Computed values

Crystal & Symmetry & Case & Theory & Remark & Result \\
\hline
N_O defect in a-In-Ga-O (In/Ga = 1/5) & - & O site with bonds to Ga (1.87, 1.89 Å) and In (2.13 Å) before defect formation, ε$_F$ at the CBM, μ = ½E(N$_2$) and ½E(O$_2$) & r2SCAN & a learned potential made the glass; not checked against measurements, and a related check on crystals missed; a single hole may be bound too weakly; one site in one model & defect formation energy, q = 0 4.46 eV \\
a-InGaZnO (In:Ga:Zn = 2:1:2) & - & In atom (bonded to 5 O; 2.51 Å from the defect) at an O vacancy holding two H (charge +2; as one H on metal and a hydroxyl; the missing O was bonded to 2 In and 2 Zn; nearest metals In at 2.2 Å, In at 2.6 Å, Zn at 2.7 Å, Zn at 3.0 Å and In at 3.8 Å) & HSE06 on r2SCAN geometries & such values missed their lab check, which had only other elements; a learned potential made the glass; the structure isn't a minimum in HSE06 & C_Q(¹¹⁵In) 215 MHz \\
perovskite CaHfO3 & - & (111) film at -2% biaxial strain, space group P21/c & r2SCAN+rVV10 & not checked against measurements & calculated E$_g$ 5.0 eV \\
bare a-InGaZnO$_4$ surface & - & N atom (in C6H16NSi; bonded to 2 C and Si, and to Ga of the surface) of reacted SiH3(NiPr2) (split into C6H16NSi (on Ga and O) and H (on Zn)), 0.86 nm⁻² coverage & r2SCAN ΔSCF on r2SCAN+rVV10 geometries & not checked against measurements; one small patch, and a learned potential made the glass; other products may be lower & N 1s core-level shift with respect to gaseous SiH$_3$(NiPr$_2$) (its N bound to 2 C and Si) 2.01 eV; initial-state part of the N 1s shift (relative to N bonded to 2 C and Si in gaseous SiH3(NiPr2)) 3.56 eV; final-state (screening) part of the N 1s shift (relative to N bonded to 2 C and Si in gaseous SiH3(NiPr2)) -1.55 eV \\
ScRh$_3$C & Pm$\bar{3}$m & crystal structure from r2SCAN & HSE06 + Boltzmann transport with a constant mean free path & the same calculation in r2SCAN missed its lab check; its Fermi surface is small, so slight doping could change this greatly & ordinary Hall effect (OHE) coefficient at 295 K (weak field, negative for electrons) -8.75 ×10⁻¹⁰ m³/C \\
amorphous In-Ga-Zn oxide (In:Ga:Zn = 3:2:1) & - & O atom (bonded to 3 In; to 4 In without the defect; 3.95 Å from the defect) at an O vacancy (charge 0; the missing O was bonded to 2 In and 2 Ga; nearest metals In at 1.9 Å, Ga at 2.2 Å, In at 2.3 Å, Ga at 2.4 Å and In at 2.9 Å) & LAK on r2SCAN geometries & such values missed their lab check; a learned potential made the glass & ¹⁷O C_Q 3.15 MHz \\
glassy Ga$_2$O$_3$ & - & O atom (neighbours Ga at 1.90 Å (which has 5 O), Ga at 2.00 Å (5 O), Ga at 2.09 Å (5 O), Ga at 2.16 Å (4 O); 2.52 Å from the defect) at an O vacancy holding one H (charge 0; as H on metal; the missing O was bonded to 3 Ga; nearest metals Ga at 1.9 Å, Ga at 2.0 Å, Ga at 2.4 Å, Ga at 3.4 Å and Ga at 3.6 Å) & HSE06 on r2SCAN geometries & not checked against measurements; a learned potential made the glass; it may ionize in a larger cell; this form is never the stable one in HSE06 & ¹⁷O isotropic hyperfine coupling constant -79.0 MHz; smallest-magnitude principal value of the ¹⁷O hyperfine tensor -70.5 MHz; intermediate-magnitude principal component of the oxygen-17 hyperfine interaction -70.7 MHz; ¹⁷O HFC tensor principal value of greatest magnitude -95.8 MHz \\
aqueous cleavage of the Si-O bond of Si(C2H5)(OH)2-OSiH3 (a cluster model of a low-k film or a silane's monolayer) by HF with H3O⁺ & - & 1 M pre-complexed etchant, +3 explicit H2O, associative route & ωB97M-V/SMD//B3LYP-D4 & this method missed its lab check & ΔE$_{el}$(separated reactants → product complex) -57.5 kJ/mol \\
Si substituted at the Ta position in non-crystalline Ta$_{50}$N$_{32}$O$_{18}$ & - & average over sites & RPBE on r2SCAN geometries & not checked against measurements; a learned potential made the glass; some hops don't start from their lowest state; some hops differ from the host atom's; sites were chosen for an easy hop of the host's atom & E$_{bind}$ to an adjacent Ta vacancy (> 0 for attraction) 0.53 eV; vacancy-assisted diffusion activation energy measured from the Ta self-diffusion value (difference of migration barriers, less the binding to the vacancy) -0.71 eV \\
Si$_{36}$F$_8$O$_{68}$ model of FSG (SiOF) containing 7 atom % F & - & reaction Si-F + HBr → Si-Br + HF of one molecule with one Si-F bond, single site chosen for low product energy, bond length: 1.58 Å, attacked Si coordination: 1 F + 3 O, leaving F coordination: 1 Si & PBE0-D3(BJ) on r2SCAN+rVV10 geometries & the glass is a bond-switching model & calculated zone-centre energy gap of the cell prior to the molecule's arrival 8.45 eV; calculated E$_g$ (supercell, Γ, pre-reaction complex) 7.06 eV; calculated transition-state band gap at Γ 7.71 eV; calculated HOMO–LUMO gap of the product cell at Γ 7.66 eV \\
one Sr atom on suspended single-layer h-BN with a 21.8° tilt GB made of 5-7 rings, B-B bonded & - & adsorbed from above & r2SCAN+rVV10 & - & Q$_B$(Sr) 0.80 e; Sr magnetic moment (Hirshfeld) 1.07 Bohr magnetons; M$_{tot}$ 2 Bohr magnetons; shortest Sr-N distance 2.75 Å; shortest Sr-B distance 2.87 Å \\
gas-phase dissociative ionization e⁻ + GaCl3(py) → GaCl2(py)⁺ + Cl + 2 e⁻ & - & py: pyridine & r2SCAN-D4//ωB97X-D3(BJ) & not checked against measurements & reaction threshold energy from thermochemistry at 0 K 10.57 eV \\